DFT results

Q: What does DFT (PBEsol) give for a (110)-oriented surface of Pd3NbMg2 in P4/mmm (film thickness 6.2 Å)?
A: The surface energy per unit area is 1.64 J/m2.

Task: estimate the SevenNet-l3i5 (machine-learned potential) result for a (100)-oriented surface of InAgTi in C2/m (film thickness 14.3 Å).
Answer: surface energy per unit area 1.17 J/m2

Q: What does HSE06 hybrid DFT give for the (11-20) surface of TaWN2 in P3m1 (7.5 Å film) (remark: doubtful: it includes the strain energy of another functional's geometry)?
A: The surface energy per unit area is 1.17 J/m2.

Task: estimate the r2SCAN meta-GGA result for a (10-10)-oriented surface of AlCrTaC in P6_3mc (film thickness 7.7 Å) (remark: doubtful: the reference from which the result counts may be unsound).
Answer: surface energy per unit area 2.56 J/m2

Task: estimate the r2SCAN meta-GGA result for a (100)-oriented surface of In2TeMoO8 in Cmmm (film thickness 10.1 Å).
Answer: surface energy per unit area 1.54 J/m2

Q: What does DFT (PBEsol) give for a (110)-oriented surface of Al4Ga2Ba in Cmmm (film thickness 8.6 Å)?
A: The surface energy per unit area is 0.78 J/m2.

Task: estimate the optPBE-vdW result for a (110)-oriented surface of NiCoFe in P4/mmm (film thickness 5.2 Å) (remark: doubtful: it includes the strain energy of another functional's geometry).
Answer: surface energy per unit area 2.45 J/m2

Task: estimate the r2SCAN meta-GGA result for a (11-20)-oriented surface of AlGa4As4Sb in R3m (film thickness 4.1 Å).
Answer: surface energy per unit area 0.53 J/m2

Q: What does DFT (PBEsol) give for the (100) surface of MgAg2Cu in I4/mmm (10.0 Å film)?
A: The surface energy per unit area is 1.18 J/m2.

Q: What does DFT (PBEsol) give for a (100)-oriented surface of HgK2GeSe4 in I-42m (film thickness 11.9 Å)?
A: The surface energy per unit area is 0.22 J/m2.

Task: estimate the r2SCAN meta-GGA result for a (100)-oriented surface of marcasite-type RuN2 (film thickness 4.1 Å) (remark: doubtful: it includes the strain energy of another functional's geometry).
Answer: surface energy per unit area 2.50 J/m2

Task: estimate the PET-MAD-S 1.6 (machine-learned potential) result for a (100)-oriented surface of InScYN3 in P4/nmm (film thickness 9.9 Å).
Answer: surface energy per unit area 2.14 J/m2

Q: What does HSE06 hybrid DFT give for a (110)-oriented surface of AgNiMg2 in P4/mmm (film thickness 10.8 Å) (remark: doubtful: it includes the strain energy of another functional's geometry)?
A: The surface energy per unit area is 1.04 J/m2.

Q: What does HISS give for a (11-20)-oriented surface of Cu4NiPtCo2 in P3m1 (film thickness 6.4 Å) (remark: doubtful: it includes the strain energy of another functional's geometry)?
A: The surface energy per unit area is 1.31 J/m2.

Q: What does r2SCAN meta-GGA give for a (101)-oriented surface of Cu5Ni4 in I4/mmm (film thickness 9.5 Å)?
A: The surface energy per unit area is 2.20 J/m2.

Task: estimate the r2SCAN+SOC result for the (010) surface of HfRh6Al5 in Cmmm (18.9 Å film) (remark: doubtful: it includes the strain energy of another functional's geometry).
Answer: surface energy per unit area 1.89 J/m2

Task: estimate the r2SCAN meta-GGA result for the (010) surface of Y2LuScO6 in P21/c (10.9 Å film).
Answer: surface energy per unit area 1.51 J/m2

Task: estimate the DFT (PBEsol) result for a (100)-oriented surface of InTlF3 in I4/mmm (film thickness 4.3 Å).
Answer: surface energy per unit area 0.21 J/m2

Q: What does PET-OMAD-S (machine-learned potential) give for the (111) surface of vacancy-ordered double perovskite Cs2HfBr6 in Fm-3m (18.7 Å film)?
A: The surface energy per unit area is 0.05 J/m2.

Q: What does PET-OMat-S (machine-learned potential) give for the (110) surface of ScHfN2 in P4/mmm (4.5 Å film)?
A: The surface energy per unit area is 1.26 J/m2.

Q: What does r2SCAN meta-GGA give for the (11-20) surface of VHf2TaC4 in R-3m (6.3 Å film)?
A: The surface energy per unit area is 3.39 J/m2.

Q: What does PET-OMat-S (machine-learned potential) give for a (11-20)-oriented surface of In4P3Sb in R3m (film thickness 6.4 Å)?
A: The surface energy per unit area is 0.48 J/m2.

Q: What does HSE06 hybrid DFT give for a (100)-oriented surface of ZnMg2O3 in P4/nmm (film thickness 9.0 Å)?
A: The surface energy per unit area is 2.10 J/m2.

Q: What does DFT-LDA give for a (11-20)-oriented surface of Ti2Zr2C3N in R-3m (film thickness 7.9 Å) (remark: doubtful: it includes the strain energy of another functional's geometry)?
A: The surface energy per unit area is 3.40 J/m2.